DFT results

HSE06 ΔSCF on r2SCAN+rVV10 geometries gives a C atom (in C6H10; bonded to 2 H and 2 C; one of 2 alike) of reacted 3-hexyne (turned into C7H13 (with CH3 from the slab, on Si)) on amorphous SiO2 bearing 4.1 silicon-bound CH3 groups per square nanometer (coverage 0.69 × 10¹⁴ cm⁻²) (remark: its lab check passed, but had no case like this; one small patch, and a learned potential made the glass; other products may be lower) a core-level C 1s binding energy (from the vacuum level of the adsorbate-free surface, calibrated to one measured line) of 289.45 eV.

rev-vdW-DF2 predicts that Ni(CH3NC(CH3)NCH2)(Me-amd) adsorbed on Ni/Si-terminated NiSi(111) (Me-amd: N,N'-dimethylacetamidinate) has a net Bader charge on the adsorbate of -2.03 e, a work function change on adsorption (one adsorbate per 1.54 nm²) of -1.63 eV and a highest harmonic wavenumber of the adsorbate of 3070 cm-1.

transition-state theory on r2SCAN+rVV10 gives tricarbonyl(trimethylenemethane)ruthenium adsorbed on a full inhibitor layer of benzenethiol (bound by PhSH → C6H5S* + ½ H2; 2.8 per nm²), less one molecule per cell, on clean TiN (100) facet (cell footprint 1.78 nm²) (remark: not checked against measurements; its electronic state is in doubt; with estimated vibrations) a Arrhenius activation energy of molecular desorption (250 °C) of 1.05 eV, a log10 of the prefactor of molecular desorption in s⁻¹ (250 °C) of 19.3, a log10 of the rate constant of molecular desorption in s⁻¹ (150 °C) of 6.8, a log10 of the rate constant of molecular desorption in s⁻¹ (250 °C) of 9.2 and a log10 of the rate constant of molecular desorption in s⁻¹ (350 °C) of 10.8.

HSE06 hybrid DFT predicts that a N–N defect pair (N_i–N_i) in 4H-silicon carbide (4H polytype, charge -1, spin 1/2, about C1 symmetry, nucleus: C with 4 Si at 1.82 to 1.94 Å, 2.36 Å from the atom with the most spin) (remark: this charge is never the stable one) has an isotropic ¹³C hyperfine coupling a of 48.4 MHz, an axial ¹³C hyperfine coupling b (A∥ = a + 2b) of 6.19 MHz, a net spin on the atom (in its Voronoi cell) of 0.060 electrons, a net s spin on the atom (in its PAW sphere) of 0.008 electrons and a net p spin on the atom (in its PAW sphere) of 0.033 electrons.

r2SCAN meta-GGA predicts that an O atom (bonded to 2 In and 1 Ga; to 2 In, 1 Ga and 1 Zn without the defect; 2.78 Å from the defect) at an O vacancy holding one H (charge -1; as H on metal; the missing O was bonded to 1 In, 1 Ga and 1 Zn; nearest metals In at 1.7 Å, Ga at 1.8 Å, Zn at 2.1 Å, Zn at 2.8 Å and Ga at 3.1 Å) in a-InGaZnO4 obtained at a quenching rate of 3 K ps⁻¹ (remark: not checked against measurements; a learned potential made the glass; metals trap two of the electrons, and in HSE06 such forms are almost never as stable as charge +1; without the cell's charged background, about 0.2 eV higher per unit of positive charge; with the core hole its sign may differ) has an initial-state O 1s binding-energy shift (relative to its element's mean in the defect-free film) of -0.32 eV and an initial-state O 1s binding-energy shift (relative to the same atom without the defect) of -0.24 eV.

DFT-LDA gives m-phase HfO2 (P21/c), Ta dopant at 12.5% of cation sites, compensating cation vacancies at 3.12% of cation sites (0 GPa, Hf27Ta4O64 quasirandom supercell, single configuration) a mean static permittivity (at fixed strain) of 18.1, a lowest principal static permittivity (at fixed strain) of 14.8, a middle principal static permittivity (at fixed strain) of 19.0 and a highest principal static permittivity (at fixed strain) of 20.4.

transition-state theory on ωB97M-V//r2SCAN+rVV10 predicts that the reaction O-H* + benzaldehyde → O-(benzaldehyde·H)* on a-Al2O3 with an OH site density of 7.2 sites/nm² (1.11 nm² supercell, gas pressure 10 Pa) (remark: r2SCAN+rVV10 missed its lab check on sticking probabilities; a higher saddle may lie on the way; no saddle was found; one patch of a glass that a learned potential made; other bonds change too; the path is probably at a poor site; the product can fall back, so it assumes a further step that takes 1 s; the slab has a lower form) has a log10 of the net rate per site in s⁻¹, ignoring competing reactions (150 °C) of -5.0, a log10 of the net rate per site in s⁻¹, ignoring competing reactions (250 °C) of -6.9, a log10 of the net rate per site in s⁻¹, ignoring competing reactions (350 °C) of -8.3 and a log10 of the net rate per site in s⁻¹, ignoring competing reactions (450 °C) of -9.3.

r2SCAN+rVV10 predicts that an inhibitor layer of hexafluoroacetylacetone (enol) (bound by Hhfac → C5HO2F6* + ½ H2) on bare Mo(110) slab (cell footprint 1.54 nm²) (remark: this method missed its lab check on layers' densities and losses) has a reaction energy per added molecule (from 0 to 0.7 per nm²) of -4.28 eV, a reaction energy per added molecule (from 0.7 to 1.3 per nm²) of -4.32 eV, a reaction energy per added molecule (from 1.3 to 2 per nm²) of -3.97 eV, a reaction energy per added molecule (from 2 to 2.6 per nm²) of -2.75 eV and a reaction energy per added molecule (from 2.6 to 3.3 per nm²) of 1.22 eV.

HSE06 hybrid DFT predicts that N-site Cl (ClN) in wurtzite aluminum nitride (No. 186) (charge -1, spin 1/2, about Cs symmetry, nucleus: Al with 3 N at 1.89 to 1.99 Å and 1 Cl at 2.31 Å, with the most spin) (remark: the isotropic part lacks core polarization) has a principal ²⁷Al hyperfine value (smallest in size) of 51.0 MHz, a principal ²⁷Al hyperfine value (middle in size) of 65.8 MHz and a principal ²⁷Al hyperfine value (largest in size) of 91.9 MHz.

B2GP-PLYP-D3(BJ)//ωB97X-D3(BJ) predicts that the gas-phase dissociative ionization e⁻ + MgH(iPr) → Mg(iPr)⁺ + H + 2 e⁻ (remark: not checked against measurements) has a thermochemical threshold energy at 0 K of 9.03 eV.

B3LYP-D4/C-PCM gives the second transition state in the aqueous cleavage of the Ge-Ge bond of GeF3-GeH3 (a cluster model of germanium) by F⁻ (3 further explicit waters, etchant at 1 mol/L, associative path; at this point: Ge-O forms) a Ge-Ge distance (bond to the leaving group) of 2.438 Å, a magnitude of the imaginary frequency of 56 cm-1, a Ge-O distance (forming bond) of 2.614 Å and an angle between the forming bond and the bond to the leaving group of 79 degrees.

ωB97X-D3(BJ) gives the transition state of the gas-phase silylation RhCp(CO)2 + SiH4 → Rh(SiH3)(CO)2 + CpH (singlet path, step 2 of 2) a magnitude of the imaginary frequency of 792 cm-1, a Rh-H distance (additional bond between the two reactants) of 1.55 Å, a Rh-H Mayer bond order (additional bond between the two reactants) of 0.71, a C-Si distance (additional bond between the two reactants) of 2.83 Å, a C-Si Mayer bond order (additional bond between the two reactants) of 0.13 and a total Hirshfeld charge on the first reactant's atoms of 0.13 e.

binary-encounter-Bethe (BEB) theory on Hartree-Fock orbitals with an ωB97M-V threshold predicts that gaseous BeH2 (name: beryllium dihydride) (remark: not checked against measurements) has a peak total electron-impact ionization cross section of 3.01 Å² and an electron energy at the peak of the ionization cross section of 56 eV.

PBEsol + Landauer transport predicts that S at the Σ9 (114)[1-10] symmetric tilt grain boundary in fcc Cu (substituting for Cu, 0.92 solute atoms per nm²) (remark: the same calculation in r2SCAN missed its lab check on pure metals' clean boundaries; a lower structure may exist; may not be converged) has a specific resistance added to the clean boundary's of 0.111 fΩ m², a specific resistance of 0.228 fΩ m², a mean electron reflection probability of 20.6 % and a Landauer conductance per area of 0.9017 ×10¹⁵ S/m².

HSE06 on r2SCAN geometries gives an O atom (bonded to 3 Ga; 2.81 Å from the defect) (the lower in coupling of 2 such) at interstitial H (charge +1; as a hydroxyl; nearest metals Ga at 2.5 Å, Ga at 2.5 Å, Ga at 2.7 Å, Ga at 2.8 Å and Ga at 3.1 Å) in amorphous InGaO_x (In/Ga = 1/5) (remark: such values missed their lab check; a learned potential made the glass) a quadrupole coupling C_Q of ¹⁷O of 6.00 MHz.

scalar-relativistic ωB97M-V gives an isolated pair of neutral Ne and As atoms (lowest electronic state found, relative to the separate atoms) (remark: not checked against measurements) an interaction energy (1 Å apart) of 51.54 eV, an interaction energy (1.1 Å apart) of 32.02 eV, an interaction energy (1.2 Å apart) of 20.48 eV, an interaction energy (1.3 Å apart) of 13.52 eV, an interaction energy (1.4 Å apart) of 9.224 eV and an interaction energy (1.5 Å apart) of 6.520 eV.

r2SCAN+rVV10 gives a free-standing (001) film of 6 cation layers cut from polar orthorhombic (Pca21) ZrO2 (polar axis c, with 1 × (OH⁻ added on the positive face and H⁺ added on the negative face) per 27 Å² cell) (remark: not checked against measurements) a spacing between cation layers 1 and 2 (counted from the polarization's positive face) of 2.441 Å, a spacing between cation layers 2 and 3 (counted from the polarization's positive face) of 2.526 Å, a spacing between cation layers 3 and 4 (counted from the polarization's positive face) of 2.526 Å, a spacing between cation layers 4 and 5 (counted from the polarization's positive face) of 2.553 Å and a spacing between cation layers 5 and 6 (counted from the polarization's positive face) of 2.508 Å.

transition-state theory on optB88-vdW//r2SCAN+rVV10 gives the reaction [C3H8N]* + HfCp(NMe2)3 → NMe2* + [C3H8N]Hf(C5H5)(NMe2)2* (HfCp(NMe2)3 = (cyclopentadienyl)tris(dimethylamido)hafnium) at a full inhibitor layer of trimethylamine (bound by NMe3 → C3H8N* + ½ H2; 3.2 per nm²) on bare Ru(0001) slab (1.57 nm² supercell, gas pressure 10 Pa) (remark: not checked against measurements; an unconfirmed saddle; the product can fall back, so it assumes a further step that takes 1 s; with estimated vibrations) a log10 of the net rate per site in s⁻¹, ignoring competing reactions (150 °C) of -24.6, a log10 of the net rate per site in s⁻¹, ignoring competing reactions (250 °C) of -23.9 and a log10 of the net rate per site in s⁻¹, ignoring competing reactions (350 °C) of -23.3.

r2SCAN+rVV10 gives a surface W atom (bonded to 10 W, and to O of the adsorbate; level with the adsorbate-free surface's top heavy atom; one of 2 alike) beside reacted acetic acid (split into C2H4O (on W) and O (on W)) on W(110) (clean surface) (coverage 0.88 × 10¹⁴ cm⁻²) (remark: other products may be lower) a shortest bond length W-W of 2.67 Å, a longest bond length W-W of 3.18 Å and a bond length W-O (to the adsorbate) of 2.00 Å.

r2SCAN meta-GGA gives interstitial Mo diffusion in titanium diboride (No. 191) a Bader charge of Mo (at the transition state) of 0.11 e, a magnetic moment of Mo (at the transition state) of 0.0 μB, a relaxation volume (at the transition state) of 25.8 Å³, a shortest Mo-Ti distance (at the transition state) of 1.98 Å and a shortest Mo-B distance (at the transition state) of 1.99 Å.

r2SCAN+rVV10 gives a free-standing TiO2(110) thin film (rutile, P42/mnm, 8 cation layers) (clean surface) (remark: this method missed its lab check) a change from the bulk in the spacing between cation layers 1 and 2 (counted from the surface, mean of both faces) of 0.4 %, a change from the bulk in the spacing between cation layers 2 and 3 (counted from the surface, mean of both faces) of 2.4 %, a change from the bulk in the spacing between cation layers 3 and 4 (counted from the surface, mean of both faces) of -0.3 % and a change from the bulk in the spacing between cation layers 4 and 5 (counted from the surface, mean of both faces) of 1.6 %.

r2SCAN+rVV10 on rescaled rev-vdW-DF2 geometries gives the C54-TiSi2(111) slab with one Ag atom substituted at the Ti site 1.0 Å below its Si-terminated surface (a < b < c setting) (remark: the same calculation in rev-vdW-DF2 missed its lab check on pure metals; the clean surface is partly reconstructed) a substitution energy (Ag taken from solid Ag, Ti returned to solid Ti) of 2.52 eV and a segregation energy (from the like site 4.7 Å deep, negative if this site is favored) of -1.22 eV.

r2SCAN-D4//ωB97X-D3(BJ) predicts that the WOBr + Br⁻ channel of DEA to gaseous WOBr2 (remark: not checked against measurements; a ground state's spin is unsure) has a thermochemical threshold energy at 0 K of 0.81 eV.

DFT (PBEsol) gives the band of the Si-H stretch of SiH bonded to four Si (one mode per cell) at the reacting site after the step SnH4(g) → SnH3* + H* (at an adatom and the nearest rest atom (bare Si and bare Si)) on clean Si(111)-2×2 with adatoms (cell covering 1.5 square nanometres) (remark: not checked against measurements; the product may have lower forms) an infrared intensity (per cell, field normal to the surface) of 42 km/mol.

scalar-relativistic r2SCAN predicts that an isolated system of one neutral calcium atom and one neutral tellurium atom (lowest-energy electronic state found) has a highest occupied orbital energy (2 Å apart) of -4.09 eV, a highest occupied orbital energy (2.2 Å apart) of -4.41 eV and a highest occupied orbital energy (2.4 Å apart) of -4.42 eV.

r2SCAN meta-GGA predicts that Ir on Au's site at the top of the slip by 1/6[11-2] on (111) in Au (Fm-3m) has a Bader charge of Ir (on the site nearest the fault plane) of 0.00 e, a distance from Ir to its nearest atom (on the site nearest the fault plane) of 2.814 Å, a Bader charge of Ir (far from the fault) of 0.00 e, a distance from Ir to its nearest atom (far from the fault) of 2.872 Å and a relaxation volume (far from the fault) of -3.8 Å³.

PBEsol on r2SCAN geometries gives interstitial Li in TaC (Fm-3m) (remark: not checked against measurements) a solution energy (against bulk Li) of 4.45 eV.

ωB97M-V//PBE0-D3(BJ) predicts that the gas-phase reaction MoCpEt(CO)3 → MoCpH(CO)3 + C2H4 (remark: not checked against measurements) has an activation enthalpy at 298 K (one step) of 203.9 kJ/mol, a Gibbs energy of activation at 298 K and 1 bar (one step) of 202 kJ/mol, a Gibbs energy of activation at 500 K and 1 bar (one step) of 200 kJ/mol and a Gibbs energy of activation at 700 K and 1 bar (one step) of 198 kJ/mol.

RPBE//rev-vdW-DF2 predicts that the reaction AlCpI2* → AlI2* + (Cp)* on Al/Co-terminated CoAl(110) (remark: a bond is so stretched that an adsorbate may be little more than its pieces; close to its periodic image, so may depend on the cell's size; the barrier may be far too high, as the path may not begin at the reactant's lowest pose; only an estimate, as no saddle converged) has an activation barrier from the adsorbed reactant of 0.43 eV.

HSE06 on r2SCAN geometries gives an H atom (neighbours Ga at 1.60 Å (which has 3 O), Zn at 2.14 Å (4 O), Zn at 2.25 Å (3 O); nearest O at 2.59 and 2.68 Å) at an O vacancy holding one H (charge 0; as H on metal; the missing O was bonded to 1 Ga and 3 Zn; nearest metals Ga at 1.7 Å, Zn at 2.2 Å, Zn at 2.3 Å, Zn at 2.7 Å and Zn at 3.3 Å) in amorphous GaZnO_x (Ga/Zn = 1/5) (remark: not checked against measurements; a learned potential made the glass; it may ionize in a larger cell; this form is never the stable one in HSE06) an isotropic ¹H hyperfine coupling of 6.9 MHz, a principal ¹H hyperfine value (smallest in size) of 6.0 MHz, a principal ¹H hyperfine value (middle in size) of 6.3 MHz and a principal ¹H hyperfine value (largest in size) of 8.6 MHz.

B3LYP-D4/C-PCM gives the third intermediate in the aqueous cleavage of the Si-O bond of Si(NH2)3-OSiH3 (a cluster model of silicon oxynitride) by water (3 further explicit waters, in pure water, associative path; at this point: adduct) a Si-O distance (bond to the leaving group) of 1.672 Å.

r2SCAN ΔSCF on r2SCAN+rVV10 geometries predicts that an O atom (in ClMoO2; bonded to Mo) of the adsorbed product of the step MoO2Cl2 → MoO2Cl* + Cl* on pristine wurtzite ZnO(10-10) (coverage 0.75 × 10¹⁴ cm⁻²) (remark: its lab check passed, but had no case like this; the product may have lower forms) has an initial-state part of the O 1s shift (relative to the substrate's own line) of 1.25 eV.